orthorhombic K₃SbS₄ (potassium tetrathioantimonate) (No. 36) by r2SCAN+D4 -> highest phonon at Γ with LO-TO splitting 389 cm⁻¹
alpha-potassium acid fluoride (No. 140) by r²SCAN -> highest phonon at Γ with LO-TO splitting 1785 cm⁻¹
Ba2YCu3O7 (Pmmm) by r2SCAN+D3 (remark: the same as without the splitting, since it is a metal in r²SCAN+D3) -> highest phonon at Γ with LO-TO splitting 587 cm⁻¹
zero-dimensional perovskite tetracesium lead hexabromide by GGA-PBE -> highest phonon at Γ with LO-TO splitting 119 cm⁻¹
monoclinic GaTe (C2/m) by PBEsol, harmonic, on the crystal relaxed again in that -> highest phonon at Γ with LO-TO splitting 278 cm⁻¹
scheelite-type lead molybdenum oxide by HSE -> highest phonon at Γ with LO-TO splitting 921 cm⁻¹
tetragonal SrFe₂As₂ (strontium iron arsenide) (No. 139) by r²SCAN (remark: the same as without the splitting, since it is a metal in r²SCAN) -> highest phonon at Γ with LO-TO splitting 256 cm⁻¹
orthorhombic GdFeO₃ (gadolinium ferrite) (No. 62) by revPBE+D3 -> highest phonon at Γ with LO-TO splitting 564 cm⁻¹
413 MAX phase AlTi₄N₃ by optB88-vdW (remark: the same as without the splitting, since it is a metal in optB88-vdW) -> highest phonon at Γ with LO-TO splitting 602 cm⁻¹
rock salt sodium iodide by HSE06+D3 -> highest phonon at Γ with LO-TO splitting 189 cm⁻¹, LO phonon at Γ 189 cm⁻¹ [observed: zone-centre LO phonon 180 cm⁻¹ (NaCl type, infrared reflection analysis)]
rock-salt RbI (Fm-3m) by HSEsol -> highest phonon at Γ with LO-TO splitting 102 cm⁻¹, LO phonon at Γ 102 cm⁻¹ [observed: zone-centre LO phonon 103 cm⁻¹ (infrared reflectivity oscillator fit)]
delafossite copper(I) ferrite (No. 166) by optB86b-vdW (remark: the same as without the splitting, since it is a metal in optB86b-vdW) -> highest phonon at Γ with LO-TO splitting 672 cm⁻¹
cubic zirconium(IV) oxide (No. 225) by BLYP -> highest phonon at Γ with LO-TO splitting 621 cm⁻¹, LO phonon at Γ 621 cm⁻¹ [observed: zone-centre LO phonon 680 cm⁻¹ (fluorite)]
zinc blende gallium mononitride by revPBE+D3 -> highest phonon at Γ with LO-TO splitting 715 cm⁻¹, LO phonon at Γ 715 cm⁻¹ [observed: zone-centre LO phonon 741 cm⁻¹ (zincblende, 300 K, Raman scattering)]
sylvanite (AgAuTe₄) by r2SCAN+rVV10 (remark: the same as without the splitting, since it is a metal in r²SCAN+rVV10) -> highest phonon at Γ with LO-TO splitting 172 cm⁻¹
rutile MnF2 (P42/mnm) by RPBE -> highest phonon at Γ with LO-TO splitting 428 cm⁻¹